First-principles data

Formula & Symmetry & System & Theory & Remark & Calculated band gap [eV] & experiment \\
\hline
SrO & P6$_{3}$/mmc, hexagonal & (10$\bar{1}$1) facet, 9.0 Å slab & N12-SX & - & 3.02 & bulk SrO (Fm-3m): band gap = 6.0 eV \\
Ag3I2ClBr6 & C2/m & - & DFT-r2SCAN & - & 0.60 & - \\
Zr4Fe2Pt2Sb3As & C2 & - & MS0 & - & 1.16 & - \\
Zr$_{3}$Co$_{2}$Cu$_{3}$ & P$\bar{6}$2m, hexagonal & (10$\bar{1}$0) facet, 17.0 Å slab & HSEsol & - & 0.00 & - \\
Ge$_{4}$Sn$_{4}$Se$_{3}$STe$_{4}$ & Pm, monoclinic & - & DFT-HSE06 & - & 0.37 & - \\
Ba$_{2}$CuP$_{2}$O$_{8}$ & - & thin film exposing the (001) face, ≈13 Å thick, O → Se substitution at the outermost O sites & DFT-HSE06 & doubtful: the gap is so narrow that the bands may be crossed or inverted & 0.14 & - \\
ZnCuSn$_{2}$O$_{6}$ & R3, rhombohedral & - & DFT-r2SCAN & - & 0.00 & - \\
Zr3S3Se2Te & Cm & sheet, 1 layer & HSEsol & - & 0.60 & - \\
LaAuSn & F$\bar{4}$3m, cubic & (110) facet, 4.9 Å slab & DFT-r2SCAN & - & 0.36 & - \\
AgAuSn$_{2}$Sb$_{2}$ & P$\bar{4}$m2, tetragonal & - & DFT-PBEsol & - & 0.00 & - \\
InAlO$_{3}$ & R3c, rhombohedral & (11$\bar{2}$0) facet, 7.7 Å slab & HISS & - & 4.31 & - \\
RbK₂P & Fm3̄m, no. 225 & (110) surface plane, 16.8 Å film & DFT-HSE06 & - & 0.80 & - \\
HfNb$_{2}$Se$_{6}$ & C2/m, monoclinic & isolated sheet, 1-layer & rVV10 & - & 0.00 & - \\
TiAl$_{5}$ & Cmmm, orthorhombic & (100) facet, 7.9 Å slab & DFT-HSE06 & - & 0.00 & - \\
Cd$_{3}$SnSe$_{4}$ & I$\bar{4}$2m, tetragonal & - & N12 & - & 1.02 & - \\
RbLi2BiCl6 & R-3 & (11-20) surface, 9.9 Å film & DFT-HSE06 & - & 4.50 & - \\
NbCoCuIn & F$\bar{4}$3m, cubic & - & HISS+SOC & - & 0.23 & - \\
alpha″-Fe$_{8}$N & - & (101) facet, 4.1 Å slab & DFT-HSE06 & - & 0.00 & - \\
Sr$_{2}$SnS$_{3}$ & C2/c, monoclinic & (001) facet, 4.0 Å slab & r²SCAN+rVV10 & - & 1.03 & - \\
PtPdGe2 & Pmn21 & - & DFT (LDA) & - & 0.00 & - \\
CrBr$_{2}$ & P4$_{2}$/mnm, tetragonal & (001) facet, 3.7 Å slab & PBEsol+DMFT & - & 1.61 & - \\
AcCuTeO$_{6}$ & P312, trigonal & (11$\bar{2}$0) facet, 10.4 Å slab & DFT-r2SCAN & - & 0.45 & - \\
SrAuGa$_{2}$Sn & Imm2, orthorhombic & - & AM05 & - & 0.00 & - \\
SrMn$_{2}$SiGe & Cmcm, orthorhombic & - & PBEsol+DMFT & - & 0.00 & - \\